Relaxed structures from a DFT study of Nb at the coincidence interface of Rh(111) with Ta-terminated WC-type TaN(0001)

They can include metastable forms and reference structures, such as a clean host or a free molecule. Learned potentials proposed many of the starting structures, and made any amorphous part.

A periodic cell (N39NbRh95Ta52), relaxed in r2SCAN with the first 42 atoms held:
187
Lattice="10.7495 0 0 -5.3747 9.3093 0 -5.3747 3.1031 24.1894" pbc="T T T"
Rh 2.995 0.157 0.047
Rh 0.379 0.377 0.047
Rh -3.879 7.311 0.047
N 0.799 2.875 20.367
N 3.673 3.554 20.371
N -4.192 4.278 20.402
N -1.276 5.026 20.371
N 1.623 5.718 20.35
N -6.252 6.426 20.367
N -3.349 7.147 20.393
N -0.427 7.853 20.367
N 2.473 8.575 20.371
N -5.403 9.31 20.393
N -2.502 10.007 20.393
N 0.404 10.711 20.402
N -7.465 11.475 20.402
Ta 0.372 4.586 21.834
Ta 3.23 5.201 21.834
Ta 1.268 7.368 21.834
Ta -3.751 8.821 21.839
Ta 5.277 3.033 21.867
Ta -2.529 3.896 21.867
Ta -4.65 5.93 21.858
Ta -1.665 6.715 21.858
Ta -6.618 8.068 21.858
Ta -0.798 9.489 21.858
Ta -8.628 10.225 21.867
Ta -5.806 11.045 21.858
Ta -2.97 11.681 21.858
Rh 0.361 3.271 24.041
Rh 3.103 3.512 24.026
Rh -1.027 5.54 24.026
Rh 1.623 5.718 23.971
Rh -6.376 5.848 24.041
Rh 0.135 8.035 24.041
Rh -7.955 8.103 24.026
Rh -5.049 8.054 24.039
Rh -2.438 8.081 24.039
Rh -3.767 10.329 24.039
Rh -3.614 5.725 24.094
Rh -6.501 10.251 24.094
Rh -1.139 10.488 24.094
Rh 5.685 1.817 2.126
Rh 8.35 1.877 2.126
Rh 4.305 4.124 2.132
Rh -1.096 4.196 2.134
Rh 1.636 4.167 2.121
Rh 6.966 4.154 2.126
Rh 0.275 6.485 2.12
Rh 2.963 6.505 2.121
Rh 1.667 8.837 2.132
Rh 3.002 1.797 2.165
Rh 0.291 1.9 2.172
Rh -2.461 6.488 2.166
Rh 5.598 6.473 2.173
Rh -3.75 8.823 2.244
Rh -1.015 8.784 2.173
Rh 4.333 8.873 2.164
Rh -1.071 1.094 4.314
Rh 4.339 1.057 4.314
Rh 7.013 1.059 4.321
Rh -2.408 3.408 4.322
Rh 0.285 3.413 4.338
Rh 2.961 3.388 4.338
Rh 5.643 3.382 4.322
Rh -3.772 5.699 4.314
Rh -1.062 5.728 4.339
Rh 1.625 5.719 4.323
Rh 4.291 5.712 4.338
Rh 0.298 8.033 4.338
Rh 2.974 8.043 4.338
Rh 1.626 1.075 4.372
Rh -5.104 8.045 4.372
Rh -2.4 8.04 4.372
Rh -1.067 2.609 6.509
Rh 1.604 2.629 6.544
Rh 4.292 2.625 6.507
Rh 6.998 2.617 6.49
Rh 5.663 4.945 6.509
Rh -2.391 4.957 6.506
Rh 4.309 7.248 6.543
Rh -3.74 7.279 6.543
Rh -1.044 7.283 6.542
Rh -5.096 9.586 6.542
Rh -2.419 9.606 6.543
Rh 0.275 9.605 6.509
Rh 2.969 9.579 6.506
Rh 0.284 4.949 6.552
Rh 2.961 4.945 6.551
Rh 1.625 7.266 6.551
Rh 0.252 1.8 8.731
Rh 8.33 1.787 8.655
Rh 2.926 1.86 8.716
Rh 5.612 1.879 8.654
Rh -1.039 4.146 8.713
Rh -3.698 4.186 8.655
Rh 4.318 4.202 8.713
Rh -2.372 6.521 8.715
Rh 5.704 6.493 8.73
Rh 1.591 8.814 8.713
Rh 4.315 8.78 8.715
Rh -1.087 8.867 8.731
Rh 1.623 4.164 8.765
Rh 0.275 6.499 8.765
Rh 2.971 6.5 8.764
Nb -3.751 8.823 8.764
Rh -2.365 3.29 10.816
Rh 5.725 3.483 10.818
Rh 1.514 10.393 10.816
Rh 0.34 3.321 11.02
Rh 3.053 3.512 11.035
Rh -1.001 5.587 11.035
Rh -3.613 5.694 10.964
Rh 4.342 5.809 11.018
Rh -5.08 8.014 11.033
Rh 0.189 8.034 11.019
Rh -2.386 8.078 11.033
Rh 2.821 8.062 11.035
Rh -6.53 10.271 10.965
Rh -3.786 10.378 11.034
Rh -1.106 10.508 10.966
Rh 1.624 5.721 11.118
Ta -0.438 1.732 13.209
Ta 2.416 2.38 13.222
Ta 5.287 3.035 13.197
Ta -2.533 3.887 13.197
Ta 0.373 4.582 13.247
Ta 3.234 5.203 13.247
Ta -4.643 5.925 13.208
Ta -1.666 6.701 13.221
Ta 1.264 7.37 13.247
Ta 4.119 8.074 13.221
Ta -3.753 8.821 13.209
Ta -0.801 9.497 13.209
Ta 2.114 10.232 13.197
N -2.088 2.162 14.669
N 0.801 2.875 14.702
N 3.675 3.553 14.7
N -4.191 4.282 14.67
N -1.277 5.024 14.7
N 1.623 5.719 14.725
N 4.497 6.428 14.702
N -3.351 7.147 14.669
N -0.428 7.852 14.701
N 2.473 8.577 14.7
N -5.401 9.312 14.669
N -2.502 10.005 14.669
N 0.399 10.71 14.67
Ta 2.453 2.37 16.099
Ta 5.344 3.083 16.092
Ta -2.519 3.813 16.091
Ta 0.379 4.529 16.109
Ta 3.275 5.235 16.109
Ta -4.587 5.954 16.095
Ta -1.691 6.674 16.099
Ta 1.215 7.39 16.109
Ta -6.641 8.111 16.099
Ta -3.751 8.821 16.089
Ta -0.85 9.531 16.095
Ta 2.045 10.258 16.091
Ta -5.817 10.979 16.095
N 0.797 2.853 17.535
N 3.694 3.558 17.536
N -4.171 4.282 17.534
N -1.283 5.005 17.535
N 1.623 5.718 17.537
N -6.231 6.435 17.535
N -3.345 7.15 17.533
N -0.445 7.867 17.535
N 2.458 8.592 17.535
N -5.402 9.305 17.533
N -2.507 10.009 17.533
N 0.389 10.728 17.534
N -7.473 11.454 17.534
Ta 5.344 3.083 18.978
Ta -2.519 3.814 18.978
Ta 0.379 4.529 18.965
Ta 3.275 5.235 18.965
Ta -4.587 5.953 18.974
Ta -1.691 6.674 18.972
Ta 1.216 7.39 18.965
Ta -6.641 8.11 18.972
Ta -3.752 8.821 18.972
Ta -0.85 9.531 18.974
Ta -8.704 10.258 18.978
Ta -5.817 10.979 18.973
Ta -2.922 11.679 18.972

A periodic cell (N39NbRh95Ta52), relaxed in r2SCAN with the first 42 atoms held:
187
Lattice="10.7495 0 0 -5.3747 9.3093 0 -5.3747 3.1031 24.1894" pbc="T T T"
Rh 2.995 0.157 0.047
Rh 0.379 0.377 0.047
Rh -3.879 7.311 0.047
N 0.799 2.875 20.367
N 3.673 3.554 20.371
N -4.192 4.278 20.402
N -1.276 5.026 20.371
N 1.623 5.718 20.35
N -6.252 6.426 20.367
N -3.349 7.147 20.393
N -0.427 7.853 20.367
N 2.473 8.575 20.371
N -5.403 9.31 20.393
N -2.502 10.007 20.393
N 0.404 10.711 20.402
N -7.465 11.475 20.402
Ta 0.372 4.586 21.834
Ta 3.23 5.201 21.834
Ta 1.268 7.368 21.834
Ta -3.751 8.821 21.839
Ta 5.277 3.033 21.867
Ta -2.529 3.896 21.867
Ta -4.65 5.93 21.858
Ta -1.665 6.715 21.858
Ta -6.618 8.068 21.858
Ta -0.798 9.489 21.858
Ta -8.628 10.225 21.867
Ta -5.806 11.045 21.858
Ta -2.97 11.681 21.858
Rh 0.361 3.271 24.041
Rh 3.103 3.512 24.026
Rh -1.027 5.54 24.026
Rh 1.623 5.718 23.971
Rh -6.376 5.848 24.041
Rh 0.135 8.035 24.041
Rh -7.955 8.103 24.026
Rh -5.049 8.054 24.039
Rh -2.438 8.081 24.039
Rh -3.767 10.329 24.039
Rh -3.614 5.725 24.094
Rh -6.501 10.251 24.094
Rh -1.139 10.488 24.094
Rh 5.682 1.816 2.132
Rh 8.344 1.877 2.132
Rh 4.306 4.122 2.131
Rh -1.102 4.194 2.129
Rh 1.636 4.165 2.117
Rh 6.963 4.152 2.132
Rh 0.273 6.484 2.124
Rh 2.963 6.504 2.119
Rh 1.663 8.841 2.127
Rh 3.004 1.797 2.168
Rh 0.286 1.899 2.168
Rh -2.465 6.482 2.166
Rh 5.6 6.47 2.177
Rh -3.751 8.819 2.236
Rh -1.018 8.786 2.174
Rh 4.329 8.873 2.163
Rh 4.318 1.046 4.346
Rh -1.058 1.081 4.342
Rh 7.009 1.054 4.325
Rh -2.408 3.408 4.327
Rh 0.282 3.402 4.308
Rh 2.955 3.391 4.339
Rh 5.639 3.382 4.325
Rh -3.769 5.717 4.349
Rh -1.06 5.726 4.337
Rh 1.621 5.718 4.321
Rh 4.283 5.71 4.338
Rh -2.416 8.043 4.345
Rh 0.297 8.028 4.334
Rh 2.981 8.048 4.307
Rh 1.622 1.073 4.37
Rh -5.109 8.043 4.373
Rh -1.066 2.611 6.509
Rh 1.597 2.629 6.536
Rh 4.285 2.627 6.516
Rh 6.999 2.613 6.489
Rh -2.385 4.949 6.515
Rh 5.653 4.945 6.517
Rh 4.298 7.249 6.537
Rh -3.742 7.267 6.535
Rh -1.041 7.276 6.545
Rh 1.617 7.26 6.545
Rh -5.109 9.588 6.542
Rh -2.418 9.602 6.532
Rh 0.276 9.597 6.515
Rh 2.959 9.567 6.506
Rh 2.95 4.946 6.552
Rh 0.285 4.952 6.552
Rh 0.248 1.8 8.731
Rh 8.323 1.785 8.657
Rh 2.927 1.851 8.715
Rh 5.611 1.876 8.655
Rh -1.045 4.138 8.718
Rh 4.316 4.202 8.712
Rh 7.047 4.178 8.657
Rh -2.374 6.512 8.713
Rh 5.694 6.491 8.733
Rh -3.756 8.816 8.72
Rh 1.57 8.81 8.716
Rh 4.303 8.776 8.712
Rh -1.096 8.869 8.729
Rh 1.624 4.162 8.77
Nb 0.268 6.488 8.78
Rh 2.956 6.495 8.771
Rh -2.374 3.276 10.829
Rh 5.722 3.478 10.818
Rh 1.506 10.397 10.825
Rh 0.347 3.309 11.031
Rh 3.062 3.515 11.037
Rh -3.614 5.683 10.97
Rh 4.342 5.815 11.028
Rh -5.062 8.015 11.007
Rh -2.401 8.077 11.016
Rh 0.18 8.059 11.019
Rh 2.803 8.06 11.037
Rh -6.54 10.262 10.962
Rh -3.789 10.351 11.008
Rh -1.11 10.507 10.967
Rh -1.021 5.545 11.054
Rh 1.641 5.704 11.117
Ta -0.436 1.729 13.206
Ta 2.404 2.367 13.211
Ta 5.284 3.035 13.199
Ta -2.532 3.889 13.203
Ta -4.643 5.929 13.209
Ta -1.67 6.728 13.218
Ta -6.616 8.069 13.209
Ta -3.754 8.822 13.206
Ta -0.809 9.499 13.214
Ta 2.116 10.224 13.199
Ta 0.366 4.584 13.252
Ta 3.238 5.193 13.251
Ta 1.268 7.365 13.251
N -2.088 2.162 14.668
N 0.799 2.871 14.702
N 3.675 3.552 14.701
N -4.191 4.282 14.669
N -1.277 5.024 14.702
N 1.623 5.717 14.727
N 4.498 6.427 14.702
N -3.351 7.148 14.669
N -0.429 7.853 14.705
N 2.471 8.575 14.698
N -5.402 9.309 14.667
N -2.504 10.006 14.67
N 0.398 10.71 14.669
Ta 2.452 2.369 16.098
Ta 5.344 3.083 16.092
Ta -2.519 3.813 16.092
Ta 0.378 4.527 16.111
Ta 3.275 5.234 16.11
Ta -4.587 5.953 16.095
Ta -1.691 6.674 16.099
Ta 1.215 7.39 16.11
Ta -6.642 8.109 16.096
Ta -3.752 8.821 16.089
Ta -0.85 9.531 16.097
Ta 2.044 10.257 16.091
Ta -5.817 10.977 16.094
N 0.796 2.852 17.535
N 3.694 3.558 17.536
N -4.171 4.282 17.535
N -1.283 5.004 17.536
N 1.623 5.718 17.538
N -6.231 6.435 17.535
N -3.345 7.15 17.533
N -0.445 7.866 17.536
N 2.459 8.591 17.535
N -5.403 9.304 17.532
N -2.508 10.009 17.533
N 0.389 10.727 17.535
N -7.473 11.453 17.534
Ta 5.344 3.083 18.978
Ta -2.519 3.813 18.978
Ta 0.378 4.529 18.965
Ta 3.275 5.235 18.965
Ta -4.587 5.953 18.973
Ta -1.691 6.674 18.972
Ta 1.216 7.39 18.965
Ta -6.641 8.11 18.971
Ta -3.752 8.821 18.972
Ta -0.85 9.531 18.974
Ta -8.704 10.257 18.978
Ta -5.817 10.978 18.973
Ta -2.923 11.679 18.972

A periodic cell (N39NbRh95Ta52), relaxed in r2SCAN with the first 42 atoms held:
187
Lattice="10.7495 0 0 -5.3747 9.3093 0 -5.3747 3.1031 24.1894" pbc="T T T"
Rh 2.995 0.157 0.047
Rh 0.379 0.377 0.047
Rh -3.879 7.311 0.047
N 0.799 2.875 20.367
N 3.673 3.554 20.371
N -4.192 4.278 20.402
N -1.276 5.026 20.371
N 1.623 5.718 20.35
N -6.252 6.426 20.367
N -3.349 7.147 20.393
N -0.427 7.853 20.367
N 2.473 8.575 20.371
N -5.403 9.31 20.393
N -2.502 10.007 20.393
N 0.404 10.711 20.402
N -7.465 11.475 20.402
Ta 0.372 4.586 21.834
Ta 3.23 5.201 21.834
Ta 1.268 7.368 21.834
Ta -3.751 8.821 21.839
Ta 5.277 3.033 21.867
Ta -2.529 3.896 21.867
Ta -4.65 5.93 21.858
Ta -1.665 6.715 21.858
Ta -6.618 8.068 21.858
Ta -0.798 9.489 21.858
Ta -8.628 10.225 21.867
Ta -5.806 11.045 21.858
Ta -2.97 11.681 21.858
Rh 0.361 3.271 24.041
Rh 3.103 3.512 24.026
Rh -1.027 5.54 24.026
Rh 1.623 5.718 23.971
Rh -6.376 5.848 24.041
Rh 0.135 8.035 24.041
Rh -7.955 8.103 24.026
Rh -5.049 8.054 24.039
Rh -2.438 8.081 24.039
Rh -3.767 10.329 24.039
Rh -3.614 5.725 24.094
Rh -6.501 10.251 24.094
Rh -1.139 10.488 24.094
Rh 5.685 1.828 2.128
Rh 8.353 1.887 2.125
Rh 4.308 4.133 2.134
Rh -1.099 4.205 2.123
Rh 1.64 4.176 2.121
Rh 6.963 4.165 2.133
Rh 0.277 6.496 2.118
Rh 2.966 6.514 2.122
Rh 1.668 8.848 2.127
Rh 3.007 1.806 2.165
Rh 0.29 1.906 2.169
Rh -2.463 6.497 2.166
Rh 5.601 6.482 2.178
Rh -3.749 8.829 2.24
Rh -1.015 8.797 2.18
Rh 4.334 8.882 2.168
Rh -1.054 1.098 4.343
Rh 1.616 1.102 4.343
Rh 4.325 1.065 4.343
Rh 7.028 1.081 4.292
Rh -2.404 3.421 4.321
Rh 0.288 3.43 4.333
Rh 2.963 3.405 4.339
Rh 5.645 3.396 4.327
Rh -3.764 5.733 4.348
Rh -1.057 5.725 4.306
Rh 1.625 5.736 4.324
Rh 4.291 5.726 4.339
Rh 0.302 8.048 4.335
Rh 2.973 8.057 4.338
Rh -5.1 8.061 4.378
Rh -2.395 8.054 4.372
Rh -1.061 2.632 6.515
Rh 1.611 2.644 6.537
Rh 7.002 2.629 6.482
Rh 4.297 2.651 6.514
Rh -2.377 4.971 6.504
Rh 0.291 4.97 6.538
Rh 5.666 4.96 6.52
Rh -3.734 7.286 6.541
Rh -1.035 7.303 6.541
Rh 4.31 7.272 6.548
Rh -5.094 9.612 6.533
Rh -2.394 9.622 6.549
Rh 0.279 9.62 6.516
Rh 2.963 9.6 6.505
Rh 2.959 4.967 6.555
Rh 1.628 7.286 6.551
Rh 0.263 1.817 8.732
Rh 8.332 1.813 8.654
Rh 2.938 1.882 8.713
Rh 5.612 1.907 8.661
Rh -3.691 4.202 8.66
Rh -1.029 4.172 8.702
Rh 4.325 4.226 8.715
Rh -5.035 6.516 8.738
Rh -2.364 6.542 8.71
Rh -3.742 8.841 8.721
Rh 1.591 8.839 8.718
Rh 4.319 8.806 8.716
Rh 1.631 4.19 8.77
Rh 0.288 6.515 8.763
Rh 2.972 6.526 8.768
Nb -1.076 8.886 8.752
Rh -2.357 3.327 10.804
Rh 5.736 3.533 10.844
Rh 1.517 10.438 10.828
Rh 0.35 3.341 11.012
Rh 3.061 3.549 11.034
Rh -0.984 5.625 11.024
Rh -3.599 5.725 10.97
Rh 4.341 5.856 11.028
Rh -5.057 8.049 11.019
Rh -2.41 8.112 11.025
Rh 0.203 8.073 11.025
Rh 2.818 8.092 11.038
Rh -6.534 10.298 10.957
Rh -3.782 10.38 11.018
Rh -1.1 10.574 10.993
Rh 1.634 5.748 11.122
Ta -0.436 1.728 13.205
Ta 2.404 2.37 13.211
Ta 5.286 3.029 13.205
Ta -2.535 3.88 13.195
Ta 0.368 4.581 13.244
Ta 3.237 5.194 13.248
Ta -4.644 5.924 13.209
Ta -1.674 6.701 13.218
Ta 4.132 8.063 13.215
Ta -3.766 8.821 13.214
Ta -0.815 9.479 13.212
Ta 2.115 10.215 13.198
Ta 1.272 7.362 13.253
N -2.09 2.154 14.667
N 0.799 2.87 14.7
N 3.676 3.55 14.701
N -4.192 4.276 14.669
N -1.28 5.018 14.698
N 1.623 5.715 14.723
N 4.499 6.423 14.704
N -3.354 7.144 14.671
N -0.433 7.846 14.706
N 2.47 8.567 14.702
N -5.403 9.306 14.672
N -2.506 10.002 14.669
N 0.398 10.7 14.667
Ta 2.451 2.367 16.097
Ta 5.343 3.079 16.093
Ta -2.52 3.808 16.09
Ta 0.378 4.525 16.108
Ta 3.275 5.231 16.11
Ta -4.588 5.949 16.096
Ta -1.693 6.67 16.099
Ta 1.213 7.386 16.111
Ta -6.642 8.106 16.099
Ta -3.753 8.818 16.091
Ta -0.852 9.527 16.095
Ta 2.043 10.252 16.091
Ta -5.819 10.975 16.094
N 0.796 2.85 17.534
N 3.693 3.555 17.536
N -4.171 4.279 17.534
N -1.283 5.001 17.535
N 1.622 5.715 17.537
N -6.232 6.432 17.536
N -3.346 7.147 17.533
N -0.446 7.864 17.536
N 2.458 8.589 17.536
N -5.403 9.302 17.533
N -2.508 10.007 17.533
N 0.389 10.724 17.534
N -7.474 11.451 17.534
Ta 5.343 3.081 18.978
Ta -2.519 3.812 18.978
Ta 0.378 4.527 18.965
Ta 3.275 5.233 18.965
Ta -4.588 5.952 18.974
Ta -1.691 6.673 18.972
Ta 1.215 7.389 18.965
Ta -6.642 8.109 18.972
Ta -3.752 8.82 18.972
Ta -0.851 9.53 18.974
Ta -8.705 10.256 18.978
Ta -5.818 10.977 18.973
Ta -2.923 11.678 18.971

A periodic cell (N39NbRh95Ta52), relaxed in r2SCAN with the first 42 atoms held:
187
Lattice="10.7495 0 0 -5.3747 9.3093 0 -5.3747 3.1031 24.1894" pbc="T T T"
Rh 2.995 0.157 0.047
Rh 0.379 0.377 0.047
Rh -3.879 7.311 0.047
N 0.799 2.875 20.367
N 3.673 3.554 20.371
N -4.192 4.278 20.402
N -1.276 5.026 20.371
N 1.623 5.718 20.35
N -6.252 6.426 20.367
N -3.349 7.147 20.393
N -0.427 7.853 20.367
N 2.473 8.575 20.371
N -5.403 9.31 20.393
N -2.502 10.007 20.393
N 0.404 10.711 20.402
N -7.465 11.475 20.402
Ta 0.372 4.586 21.834
Ta 3.23 5.201 21.834
Ta 1.268 7.368 21.834
Ta -3.751 8.821 21.839
Ta 5.277 3.033 21.867
Ta -2.529 3.896 21.867
Ta -4.65 5.93 21.858
Ta -1.665 6.715 21.858
Ta -6.618 8.068 21.858
Ta -0.798 9.489 21.858
Ta -8.628 10.225 21.867
Ta -5.806 11.045 21.858
Ta -2.97 11.681 21.858
Rh 0.361 3.271 24.041
Rh 3.103 3.512 24.026
Rh -1.027 5.54 24.026
Rh 1.623 5.718 23.971
Rh -6.376 5.848 24.041
Rh 0.135 8.035 24.041
Rh -7.955 8.103 24.026
Rh -5.049 8.054 24.039
Rh -2.438 8.081 24.039
Rh -3.767 10.329 24.039
Rh -3.614 5.725 24.094
Rh -6.501 10.251 24.094
Rh -1.139 10.488 24.094
Rh 5.679 1.818 2.129
Rh 8.344 1.876 2.132
Rh 4.299 4.127 2.127
Rh -1.106 4.196 2.126
Rh 1.631 4.17 2.119
Rh 6.96 4.155 2.124
Rh 0.271 6.489 2.121
Rh 2.959 6.509 2.122
Rh 1.661 8.842 2.132
Rh 2.998 1.798 2.172
Rh 0.283 1.897 2.171
Rh -2.468 6.49 2.163
Rh 5.593 6.478 2.177
Rh -3.76 8.827 2.239
Rh -1.02 8.79 2.175
Rh 4.325 8.877 2.169
Rh -1.064 1.087 4.347
Rh 4.311 1.055 4.345
Rh 7 1.063 4.327
Rh -2.417 3.413 4.323
Rh 0.262 3.429 4.304
Rh 2.949 3.395 4.335
Rh 5.647 3.395 4.293
Rh -3.777 5.72 4.34
Rh -1.068 5.729 4.336
Rh 1.614 5.721 4.324
Rh 4.279 5.713 4.339
Rh -2.408 8.022 4.343
Rh 0.286 8.037 4.34
Rh 2.961 8.044 4.338
Rh 1.617 1.08 4.373
Rh -5.112 8.049 4.378
Rh -1.074 2.622 6.506
Rh 4.277 2.634 6.513
Rh 6.982 2.625 6.481
Rh 5.647 4.945 6.507
Rh -2.398 4.958 6.514
Rh 0.275 4.951 6.54
Rh -3.748 7.277 6.535
Rh -1.059 7.29 6.539
Rh 4.298 7.252 6.549
Rh -5.114 9.596 6.539
Rh -2.419 9.623 6.542
Rh 0.267 9.613 6.518
Rh 2.95 9.584 6.516
Rh 1.602 2.631 6.555
Rh 2.946 4.955 6.55
Rh 1.608 7.266 6.556
Rh 0.233 1.803 8.727
Rh 8.309 1.793 8.662
Nb 2.913 1.873 8.737
Rh 5.607 1.891 8.66
Rh -1.05 4.145 8.706
Rh 4.305 4.213 8.709
Rh 7.032 4.186 8.654
Rh -2.387 6.529 8.711
Rh 5.692 6.501 8.738
Rh -3.764 8.835 8.723
Rh 1.57 8.824 8.718
Rh 4.304 8.791 8.717
Rh -1.099 8.877 8.735
Rh 1.614 4.174 8.765
Rh 0.257 6.506 8.77
Rh 2.953 6.511 8.767
Rh -2.387 3.296 10.812
Rh 5.704 3.498 10.828
Rh 1.489 10.401 10.838
Rh 0.328 3.315 11.02
Rh 3.039 3.549 11.039
Rh -1.009 5.584 11.024
Rh -3.624 5.702 10.954
Rh 4.325 5.837 11.026
Rh -5.074 8.028 11.023
Rh 0.161 8.036 11.036
Rh -2.417 8.105 11.015
Rh 2.794 8.076 11.033
Rh -6.557 10.276 10.973
Rh -3.823 10.351 11.022
Rh -1.126 10.524 10.988
Rh 1.612 5.733 11.119
Ta -0.432 1.728 13.21
Ta 2.415 2.361 13.213
Ta 5.288 3.034 13.205
Ta -2.529 3.889 13.195
Ta 0.37 4.584 13.243
Ta -4.641 5.924 13.206
Ta -1.668 6.712 13.207
Ta 1.275 7.372 13.25
Ta -6.614 8.069 13.211
Ta -3.747 8.811 13.215
Ta -0.792 9.482 13.217
Ta 2.113 10.225 13.204
Ta 3.237 5.203 13.25
N -2.085 2.16 14.668
N 0.804 2.872 14.699
N 3.68 3.551 14.701
N -4.187 4.28 14.67
N -1.274 5.022 14.696
N 1.626 5.717 14.724
N 4.502 6.426 14.702
N -3.347 7.147 14.669
N -0.427 7.853 14.702
N 2.475 8.575 14.703
N -5.4 9.306 14.67
N -2.499 10.002 14.672
N 0.404 10.706 14.674
Ta 2.455 2.369 16.097
Ta 5.346 3.082 16.094
Ta -2.516 3.812 16.09
Ta 0.381 4.527 16.107
Ta 3.278 5.234 16.11
Ta -4.585 5.952 16.095
Ta -1.689 6.672 16.097
Ta 1.217 7.389 16.11
Ta -6.64 8.108 16.098
Ta -3.75 8.82 16.091
Ta -0.849 9.53 16.098
Ta 2.048 10.256 16.094
Ta -5.815 10.977 16.094
N 0.798 2.852 17.534
N 3.696 3.557 17.536
N -4.169 4.281 17.534
N -1.281 5.003 17.534
N 1.624 5.717 17.537
N -6.23 6.434 17.535
N -3.343 7.148 17.533
N -0.444 7.865 17.535
N 2.46 8.59 17.536
N -5.401 9.303 17.533
N -2.506 10.009 17.534
N 0.391 10.727 17.536
N -7.471 11.454 17.535
Ta 5.344 3.083 18.979
Ta -2.518 3.813 18.978
Ta 0.379 4.528 18.965
Ta 3.276 5.234 18.965
Ta -4.586 5.953 18.973
Ta -1.69 6.673 18.971
Ta 1.216 7.39 18.965
Ta -6.641 8.109 18.972
Ta -3.751 8.82 18.973
Ta -0.849 9.531 18.974
Ta -8.703 10.257 18.979
Ta -5.816 10.978 18.973
Ta -2.922 11.679 18.972
